{"formula": "Cl replacing Co at the commensurate interface of B20 CoSi(001) with O-terminated α-quartz SiO2(0001)", "case": "1.54 nm² of interface per solute atom, surface cell ratio 8:7, relative rotation 0°, residual SiO2 strain 2.9% / 1.8%", "xc": "r2SCAN", "remark": "this method missed its lab check; an idealized interface, with no sites tried inside the SiO2; the partner has distorted; the host has moments that may be an artifact; the interface was relaxed in a higher electronic state; the fracture surfaces are metastable; the conductor would break within itself first; the bare oxygen-rich face may have a lower form", "solute-induced change in the work of separation per solute atom in the Rice-Wang model, solute on the CoSi side after fracture (negative = embrittling) [eV]": -1.17, "solute-induced change in the work of separation per unit area, with the solute left on the CoSi fracture surface [J/m²]": -0.12}
{"formula": "Cu substituting for Co at the coincidence interface of Si-terminated CoSi2(111) with N-terminated WC-type TaN(0001)", "case": "one solute atom per 0.86 nm², matched at 7:12 surface cells, rotated by 10.9°, TaN strained by -2.2% and -2.2%", "xc": "PBEsol", "remark": "the same calculation in r2SCAN missed its lab check; an idealized interface, with no sites tried inside the TaN; a lower structure may exist; the clean interface may be only metastable; the conductor would break within itself first; the fracture surfaces are metastable", "solute-induced change in the work of separation per solute atom in the Rice-Wang model, solute on the CoSi2 side after fracture (negative = embrittling) [eV]": -0.35}
{"formula": "Rh(111)/Si-terminated 3C-SiC(111) coincidence interface containing S", "case": "0.75 nm² of interface per solute atom, surface cell ratio 4:3, relative rotation 30°, residual SiC strain 0.7% / 0.7%", "xc": "RPBE", "remark": "the same calculation in r2SCAN missed its lab check; an idealized interface, with no sites tried inside the SiC; the conductor would break within itself first; includes a transfer of charge that parted faces wouldn't have", "solute-induced change in the work of separation per solute atom in the Rice-Wang model, solute on the SiC side after fracture (negative = embrittling) [eV]": -2.90}
{"formula": "Mo substituting for Rh at the Σ3 (111)[1-10] symmetric tilt grain boundary in CsCl-type RhAl", "case": "one solute atom per 0.61 nm²", "xc": "r2SCAN", "remark": "not checked against measurements; the fracture surfaces are metastable", "Rice-Wang embrittlement energy per solute atom, signed negative for embrittlers and positive for cohesion enhancers, solute at its lowest-energy site on either fracture surface [eV]": 0.45, "Δ(2γ_int), solute at its most stable site on either fracture surface [J/m²]": 0.12, "E_seg^FS (substitutional in bulk RhAl → lowest-energy site on either fracture surface, negative = bound) [eV]": -0.17}